Calculated properties

At the r²SCAN level, Sn_Ru substitutional defect in amorphous Ru70Ta30 (arithmetic mean over sites) (remark: this method missed its lab check; a learned potential made the glass; other atoms move most in some hops; sites were chosen for an easy hop of the host's atom) shows a vacancy-mechanism activation energy referenced to Ru self-diffusion, ΔE_m − E_b with E_b positive for attraction of -0.98 eV.

At the RPBE on r2SCAN geometries level, B on Ru's site in amorphous Ru80P20 (mean over sites) (remark: the same calculation in r2SCAN missed its lab check; a learned potential made the glass; some hops differ from the host atom's; sites were chosen for an easy hop of the host's atom) shows a vacancy-mechanism activation energy referenced to Ru self-diffusion, ΔE_m − E_b with E_b positive for attraction of 0.08 eV.